DFT results

[r2SCAN+SOC] TaPd₈ in I4/mmm, tetragonal, (100) surface plane, 16.5 Å film (remark: doubtful: it includes the strain energy of another functional's geometry): γ_surf = 1.94 J/m^2
[MACE-MPA-0 (machine-learned potential)] LaSmN₂ in P4/mmm, tetragonal: bulk modulus B0 = 137 GPa
[WC] Pb₂Cd₆Se₄Te₃S in Fmm2, orthorhombic (remark: doubtful: it includes the strain energy of another functional's geometry): E_form = -0.40 eV per atom
[r2SCAN] CrMnSb₂O₈ in Cmmm, orthorhombic (remark: not the ground state): a-axis length = 6.418 Å, unit-cell parameter b = 6.756 Å, unit-cell edge length c = 6.091 Å, ρ = 6.016 g/cm3, average nearest-neighbor distance = 1.972 Å, shortest interatomic contact = 1.952 Å